* clean Cu(111) surface, surface Cu atom (bonded to 9 Cu, and to O of the adsorbate; 0.1 Å above the adsorbate-free surface's top heavy atom; one of 4 alike) beside the adsorbed product of the step O2 → O* + O* (O2 dissociates at its O-O bond), coverage 1.14 per nm²: r2SCAN ΔSCF on r2SCAN+rVV10 geometries (remark: the product may have lower forms) core-level Cu 2p3/2 binding energy (from the Fermi level, calibrated to one measured line) 932.38 eV, core-level Cu 2p3/2 binding-energy shift (relative to the substrate's own line) -0.43 eV, initial-state part of the Cu 2p3/2 shift (relative to the substrate's own line) -0.15 eV, final-state (screening) part of the Cu 2p3/2 shift (relative to the substrate's own line) -0.28 eV